DFT results

Zr<sub>5</sub>Te<sub>6</sub> [P-3m1] was studied in OFR2 (remark: doubtful: it includes the strain energy of another functional's geometry), where its formation energy per atom equals -1.00 eV/atom. the TiCo<sub>5</sub>(100) surface [Cmmm] (5.2 Å film) was studied in PBEsol (remark: doubtful), where its DOS near E<sub>F</sub> (about ±0.2 eV) equals 1.479 states/eV per atom, its spin polarization P close to the Fermi level equals -62.43 % and its max. atomic spin moment m<sub>s</sub> equals 1.717 μB. MoNiGe [Pnma] was studied in PBEsol, where its formation energy per atom equals -0.25 eV/atom. GdCuGe [P6<sub>3</sub>/mmc] was studied in PET-OMat-S (machine-learned potential), where its frequency of the lowest Γ-point optical mode (negative values denote imaginary frequencies) equals -42.05 cm⁻¹. Within HSE06, Al-site Co in Nb<sub>4</sub>AlC<sub>3</sub> [P6<sub>3</sub>/mmc] (16.7% Co) is found to have a DOS near E<sub>F</sub> (about ±0.4 eV) of 0.235 states/eV per atom, a spin polarization P close to the Fermi level of -12.30 %, a total spin magnetic moment of the cell of 2.741 μB and a max. atomic spin moment m<sub>s</sub> of 2.520 μB. Within HSE06, a neutral Ag-on-Sb antisite defect in Ag<sub>4</sub>BiSb [F-43m] (48-atom cell) is found to have a DOS near E<sub>F</sub> (about ±0.4 eV) of 0.352 states/eV per atom. Within r²SCAN, Ba-site La in Ba<sub>3</sub>Mg<sub>4</sub>Zn<sub>4</sub> [I-42m] (1 in 9) is found to have a unit-cell edge length a of 8.616 Å, a unit-cell edge length c of 8.501 Å, a mean dopant-site bond length (CN = 8) of 3.362 Å and a lattice volume change on a per-atom basis of -1.836 %. Within PET-MAD-S 1.6 (machine-learned potential), a neutral Sb-on-P antisite defect in Ti<sub>4</sub>N<sub>2</sub>PSb [P-6m2] (32-atom cell, from the pure elements) is found to have a ΔE<sub>f</sub> of 2.84 eV.